ZnO, missing Zn atom adjacent to an Ag substitutional on Zn (VZn–AgZn), charge 0, spin 1/2, about Cs symmetry, nucleus: Zn with 4 O at 1.94 to 2.01 Å, 2.01 Å from the atom with the most spin, mean of 2 alike by hybrid DFT (HSE06) (remark: the isotropic part lacks core polarization) → ⁶⁷Zn Fermi contact parameter a -16.6 MHz, ⁶⁷Zn dipolar hyperfine coupling T (A∥ = a_iso + 2T) -1.44 MHz
GaN, Zn substitutional on Ga adjacent to a Mn substitutional on Ga (ZnGa–MnGa), charge +1, spin 1, about Cs symmetry, nucleus: Zn with 4 N at 1.99 to 2.18 Å, part of the defect, 3.24 Å from the atom with the most spin by r2SCAN on HSE06 geometries (remark: the isotropic part lacks core polarization) → ⁶⁷Zn Fermi contact parameter a 3.27 MHz, ⁶⁷Zn dipolar hyperfine coupling T (A∥ = a_iso + 2T) 0.35 MHz
Si, Cr interstitial adjacent to a substitutional Zn dopant (Cr_i–Zn_Si), charge -1, spin 5/2, about C3v symmetry, nucleus: Zn with 4 Si at 2.28 to 2.45 Å and 1 Cr at 2.48 Å, part of the defect, 2.48 Å from the atom with the most spin by hybrid DFT (HSE06) (remark: the isotropic part lacks core polarization) → ⁶⁷Zn Fermi contact parameter a -2.33 MHz, ⁶⁷Zn dipolar hyperfine coupling T (A∥ = a_iso + 2T) 0.03 MHz
bixbyite In2O3, Zn substitutional on In adjacent to a Ge substitutional on In (ZnIn–GeIn), charge +1, spin 1/2, on the In site with 6 O at a mean 2.18 Å and the In site with 6 O at a mean 2.19 Å, about C1 symmetry, nucleus: Zn with 5 O at 2.04 to 2.19 Å, part of the defect, 2.19 Å from the atom with the most spin by hybrid DFT (HSE06) (remark: a lower, rearranged state exists; the isotropic part lacks core polarization) → ⁶⁷Zn Fermi contact parameter a -41.4 MHz, ⁶⁷Zn dipolar hyperfine coupling T (A∥ = a_iso + 2T) -2.55 MHz
α-Al2O3 (R-3c), Zn substitutional on Al adjacent to a Hf substitutional on Al (ZnAl–HfAl), charge +1, spin 1/2, about C1 symmetry, nucleus: Zn with 6 O at 1.91 to 2.19 Å, part of the defect, 1.95 Å from the atom with the most spin by r2SCAN on HSE06 geometries (remark: HSE06, which gave the structure, may spread the hole too far; the isotropic part lacks core polarization) → ⁶⁷Zn Fermi contact parameter a -48.2 MHz, ⁶⁷Zn dipolar hyperfine coupling T (A∥ = a_iso + 2T) 15.5 MHz
AlN, Zn substitutional on Al adjacent to a Si substitutional on Al (ZnAl–SiAl), charge +1, spin 1/2, about C1 symmetry, nucleus: Zn with 4 N at 1.95 to 2.22 Å, part of the defect, 2.22 Å from the atom with the most spin by DD-PBE0 on HSE06 geometries (remark: the isotropic part lacks core polarization) → ⁶⁷Zn Fermi contact parameter a -52.8 MHz, ⁶⁷Zn dipolar hyperfine coupling T (A∥ = a_iso + 2T) 8.80 MHz
rutile SnO2 (P42/mnm), N on O's site next to Zn on Sn's site, charge +2, spin 1/2, about C1 symmetry, nucleus: Zn with 3 O at 1.86 to 1.91 Å and 1 N at 2.17 Å, part of the defect, 2.17 Å from the atom with the most spin by hybrid DFT (HSE06) (remark: the isotropic part lacks core polarization) → ⁶⁷Zn Fermi contact parameter a 0.88 MHz, ⁶⁷Zn dipolar hyperfine coupling T (A∥ = a_iso + 2T) 4.73 MHz
zircon-type HfSiO4, Zn substitutional on Hf (ZnHf), charge -1, spin 1/2, about Cs symmetry, nucleus: Zn with 6 O at 2.06 to 2.26 Å, part of the defect, 2.7 Å from the atom with the most spin by r2SCAN on HSE06 geometries (remark: this charge is never the stable one; the isotropic part lacks core polarization) → ⁶⁷Zn Fermi contact parameter a -4.86 MHz, ⁶⁷Zn dipolar hyperfine coupling T (A∥ = a_iso + 2T) 0.90 MHz
InGaZnO4 (P2/m), Zn-on-Ga antisite adjacent to a Li substitutional on Zn (ZnGa–LiZn), Ga and Zn ordered in rows, charge -1, spin 1/2, about C1 symmetry, nucleus: Zn with 4 O at 1.97 to 1.99 Å, 1.97 Å from the atom with the most spin by r2SCAN on HSE06 geometries (remark: the isotropic part lacks core polarization) → ⁶⁷Zn Fermi contact parameter a -20.1 MHz, ⁶⁷Zn dipolar hyperfine coupling T (A∥ = a_iso + 2T) -1.60 MHz